Calculated properties

RbNaCoMnSe₃ (Cmc2₁) by r2SCAN => magnetic moment 0.00 μB/atom
ScS₂ (P2/c) by r2SCAN+rVV10 => magnetic moment 0.00 μB/atom